Relaxed structures from a DFT study of the reaction HCHO* → HCO* + H* on Ir(111) precovered with 7.8 Cl per nm²

They can include metastable forms and reference structures, such as a clean host or a free molecule. Learned potentials proposed many of the starting structures, and made any amorphous part.

A slab (Cl8Ir96), relaxed in rev-vdW-DF2 with the first 64 atoms held:
104
Lattice="10.9144 0 0 -5.4572 9.4522 0 0 0 27.5" pbc="T T F"
Ir 1.364 0.788 6
Ir 4.093 0.788 6
Ir 6.822 0.788 6
Ir 9.55 0.788 6
Ir 0 3.151 6
Ir 2.729 3.151 6
Ir 5.457 3.151 6
Ir 8.186 3.151 6
Ir -1.364 5.514 6
Ir 1.364 5.514 6
Ir 4.093 5.514 6
Ir 6.822 5.514 6
Ir -2.729 7.877 6
Ir 0 7.877 6
Ir 2.729 7.877 6
Ir 5.457 7.877 6
Ir 0 0 8.228
Ir 2.729 0 8.228
Ir 5.457 0 8.228
Ir 8.186 0 8.228
Ir -1.364 2.363 8.228
Ir 1.364 2.363 8.228
Ir 4.093 2.363 8.228
Ir 6.822 2.363 8.228
Ir -2.729 4.726 8.228
Ir 0 4.726 8.228
Ir 2.729 4.726 8.228
Ir 5.457 4.726 8.228
Ir -4.093 7.089 8.228
Ir -1.364 7.089 8.228
Ir 1.364 7.089 8.228
Ir 4.093 7.089 8.228
Ir 0 1.575 10.456
Ir 2.729 1.575 10.456
Ir 5.457 1.575 10.456
Ir 8.186 1.575 10.456
Ir -1.364 3.938 10.456
Ir 1.364 3.938 10.456
Ir 4.093 3.938 10.456
Ir 6.822 3.938 10.456
Ir -2.729 6.301 10.456
Ir 0 6.301 10.456
Ir 2.729 6.301 10.456
Ir 5.457 6.301 10.456
Ir -4.093 8.665 10.456
Ir -1.364 8.665 10.456
Ir 1.364 8.665 10.456
Ir 4.093 8.665 10.456
Ir 1.364 0.788 12.684
Ir 4.093 0.788 12.684
Ir 6.822 0.788 12.684
Ir 9.55 0.788 12.684
Ir 0 3.151 12.684
Ir 2.729 3.151 12.684
Ir 5.457 3.151 12.684
Ir 8.186 3.151 12.684
Ir -1.364 5.514 12.684
Ir 1.364 5.514 12.684
Ir 4.093 5.514 12.684
Ir 6.822 5.514 12.684
Ir -2.729 7.877 12.684
Ir 0 7.877 12.684
Ir 2.729 7.877 12.684
Ir 5.457 7.877 12.684
Ir 5.467 0.009 14.872
Ir 8.185 0 14.874
Ir -1.359 2.361 14.914
Ir 1.375 2.368 14.871
Ir 4.097 2.371 14.942
Ir -0.004 4.738 14.892
Ir 2.738 4.721 14.949
Ir 8.181 4.71 14.939
Ir -1.356 7.096 14.932
Ir 1.377 7.084 14.864
Ir 6.814 7.086 14.934
Ir -2.716 9.444 14.883
Ir 5.459 9.441 14.88
Ir 6.821 2.368 14.966
Ir 5.464 4.72 14.989
Ir 4.103 7.076 14.953
Ir 0.008 1.558 17.009
Ir 2.731 1.586 17.041
Ir 1.375 8.658 17.006
Ir 5.468 1.55 17.102
Ir 8.197 1.55 17.094
Ir 1.35 3.939 17.077
Ir -1.35 3.964 17.094
Ir -2.702 6.31 17.071
Ir 0 6.333 17.086
Ir 2.721 6.309 17.088
Ir -4.061 8.625 17.075
Ir -1.336 8.65 17.105
Ir 4.081 8.663 17.084
Ir 4.074 3.925 17.168
Ir 6.86 3.919 17.17
Ir 5.471 6.324 17.157
Cl 1.446 0.711 18.992
Cl 4.888 0.344 19.143
Cl 8.845 0.392 19.142
Cl -0.043 3.75 19.127
Cl 1.435 6.762 19.101
Cl 3.759 3.788 19.442
Cl 7.148 3.776 19.45
Cl 5.535 6.69 19.433
